Computed values

[r²SCAN+rVV10] Bi2InTe4 (space group R-3m): shear modulus μ = 14 GPa, modulus of elasticity in tension = 36 GPa
[DFT-r2SCAN] CaNi2F6 (space group P-31m): shear modulus μ = 34 GPa, modulus of elasticity in tension = 90 GPa
[DFT-r2SCAN] ErPtCu4 (space group R3m): shear modulus μ = 51 GPa, modulus of elasticity in tension = 136 GPa
[DFT-r2SCAN] Ho2Ge2O7 pyrogermanate: shear modulus μ = 65 GPa, modulus of elasticity in tension = 170 GPa
[DFT-r2SCAN] Sc3Pt4Al7 (space group C2/m): shear modulus μ = 47 GPa, modulus of elasticity in tension = 127 GPa
[r²SCAN+rVV10] Mg2Pd3Au (space group Cmmm): shear modulus μ = 50 GPa, modulus of elasticity in tension = 134 GPa
[DFT-r2SCAN] NaSr7Rh8Te8O48 (space group C2): shear modulus μ = 40 GPa, modulus of elasticity in tension = 106 GPa
[r²SCAN+rVV10] NbWB2 (space group Amm2): shear modulus μ = 212 GPa, modulus of elasticity in tension = 520 GPa
[DFT-r2SCAN] Sc2InTe (space group P6_3/mmc): shear modulus μ = 31 GPa, modulus of elasticity in tension = 80 GPa
[DFT-r2SCAN] Ca2NiTeO6 (space group P2_1/c): shear modulus μ = 73 GPa, modulus of elasticity in tension = 188 GPa
[r²SCAN+rVV10] Sc3AlO (space group Pm-3m): shear modulus μ = 72 GPa, modulus of elasticity in tension = 178 GPa
[DFT-r2SCAN] Ba4Bi3 (space group I-43d): shear modulus μ = 13 GPa, modulus of elasticity in tension = 34 GPa
[DFT-r2SCAN] Y3Sc2Sb3 (space group P6_3/mcm): shear modulus μ = 44 GPa, modulus of elasticity in tension = 110 GPa
[DFT-r2SCAN] HfOS (space group P2_13): shear modulus μ = 65 GPa, modulus of elasticity in tension = 170 GPa
[DFT-r2SCAN] Mg5AgGa2 (space group Pbam): shear modulus μ = 19 GPa, modulus of elasticity in tension = 51 GPa
[r²SCAN+rVV10] InGa7Sb8 (space group F-43m): shear modulus μ = 32 GPa, modulus of elasticity in tension = 81 GPa
[DFT-r2SCAN] La3MnGaS7 (space group P63): shear modulus μ = 30 GPa, modulus of elasticity in tension = 77 GPa
[DFT-r2SCAN] GdTeI (space group Pmmn): shear modulus μ = 10 GPa, modulus of elasticity in tension = 25 GPa
[r²SCAN+rVV10] C4P2F12 (space group P-1): shear modulus μ = 6 GPa, modulus of elasticity in tension = 15 GPa
[DFT-r2SCAN] Mn3FeGe2 (space group Amm2): shear modulus μ = 52 GPa, modulus of elasticity in tension = 133 GPa
[DFT-r2SCAN] Li3UO4 (space group I4/mmm): shear modulus μ = 69 GPa, modulus of elasticity in tension = 170 GPa
[r²SCAN+rVV10] AgPd2Se3 (space group P-3m1): shear modulus μ = 21 GPa, modulus of elasticity in tension = 58 GPa
[DFT-PBEsol] Cd8Si8Sb15Te (space group C2): shear modulus μ = 21 GPa, modulus of elasticity in tension = 55 GPa
[DFT-r2SCAN] Fe2TeO6 (space group P4_2/mnm): shear modulus μ = 98 GPa, modulus of elasticity in tension = 252 GPa
[DFT-r2SCAN] Zn2V2O7 (space group Fd-3m): shear modulus μ = 92 GPa, modulus of elasticity in tension = 238 GPa
[DFT-r2SCAN] Y4ScSi2B8 (space group P4/mbm): shear modulus μ = 115 GPa, modulus of elasticity in tension = 269 GPa
[DFT-r2SCAN] Ti7WN8 (space group Fm-3m): shear modulus μ = 193 GPa, modulus of elasticity in tension = 478 GPa
[r²SCAN+U] Cu11V6O26 (space group P-1): shear modulus μ = 43 GPa, modulus of elasticity in tension = 110 GPa
[DFT-r2SCAN] Cs8Cd8In7TiF48 (space group P-1): shear modulus μ = 17 GPa, modulus of elasticity in tension = 44 GPa
[r²SCAN+rVV10] HgSnSe (space group Cmme): shear modulus μ = 11 GPa, modulus of elasticity in tension = 30 GPa
[r²SCAN+rVV10] ScVSi (space group Pmmn): shear modulus μ = 62 GPa, modulus of elasticity in tension = 158 GPa
[DFT-r2SCAN] Ta2Te (space group P4/nmm): shear modulus μ = 21 GPa, modulus of elasticity in tension = 57 GPa